Simulation summary

Q: What does DFT-r2SCAN give for TiTaC2 (space group #123)?
A: The ΔE_f is -0.96 eV per atom.